First-principles data

iron boride (FeB) [Cmcm, No. 63], (001) facet, 8.9 Å thick layer; DFT-PBE; work function φ 4.80 eV; vs measured: FeB (Pnma): work function = 3.6 eV
VGeSn [Fdd2, No. 43], (010) facet, 6.7 Å thick layer; DFT-r2SCAN (remark: doubtful); work function φ 4.39 eV
calcium silicide (CaSi₂), (112̄0) slab, with a thickness of about 12 Å; DFT-PBEsol; work function φ 3.99 eV
AuSb2 [Pa-3], (001) surface, 6.8 Å film; DFT-PBE (remark: doubtful: the cells may differ in a second way, such as a distortion that only some of them made, so their differences needn't come from the stated change); work function φ 4.53 eV
intermetallic Pt₃Au [C2/c, No. 15], (001) facet, 6.9 Å thick layer; PW91; work function φ 5.76 eV
intermetallic CdIn₃ [P6₃/mmc, No. 194], (0001) facet, 10.8 Å thick layer; DFT-PBE; work function φ 3.82 eV
AlB2-type ThAl₂, (112̄0) facet, 4.4 Å thick layer; DFT-PBEsol; work function φ 4.09 eV
rhenium aluminum boride (Re₂AlB₂) [Cmmm, No. 65], (110) facet, 11.7 Å thick layer; DFT-r2SCAN; work function φ 4.84 eV